TPSS run on Ga3Al2N4As (space group R3m) (remark: doubtful: it includes the strain energy of another functional's geometry) finished: enthalpy of formation = -0.67 eV atom⁻¹
PBEsol run on Ti3Co2Ir3 (space group P-62m) finished: enthalpy of formation = -0.56 eV atom⁻¹
PET-MAD-S 1.6 (machine-learned potential) run on SnRuNb6 (space group Pm-3, No. 200) finished: enthalpy of formation = -0.18 eV atom⁻¹
rMS-RPBEl run on Al2CuSe4 (space group I-42m, No. 121) finished: enthalpy of formation = -0.57 eV atom⁻¹